1. Si(100)-(2×1) surface with every surface dimer terminated by one Cl per atom, etch step (*Si)2SiCl2 + HCl(g) → (*Si)SiCl3 + *SiH (HCl breaking the Si-Si back bond; once the site has reacted with 1 Cl2), 1.18 nm² surface cell: HSE06-D3(BJ)//r2SCAN+rVV10 with a CCSD(T) cluster correction (remark: r2SCAN+rVV10 missed its lab check on barriers; includes the strain of a crowded layer) intrinsic activation energy (relative to the adsorbed reactant) 1.93 eV, energy of the TS referenced to the separated reactants 1.76 eV, barrier height for the reverse reaction 2.91 eV, overall energy barrier (largest energy rise from any state to any later state) 1.93 eV
2. α-cristobalite SiO2(101) with 4.9 single silanols per nm², etch step (*O)3Si(NH2) + HCl(g) → (*O)2SiCl(NH2) + *OH (HCl breaking the Si-O back bond), 1.63 nm² cell: RPBE//r2SCAN+rVV10 (remark: r2SCAN+rVV10 missed its lab check on barriers) energy barrier from the adsorbed reactants to the transition state 1.65 eV, ΔE‡ measured from the separated reactants 1.60 eV, backward barrier -0.08 eV, overall activation energy (maximum energy increase from any state to any subsequent state) 1.73 eV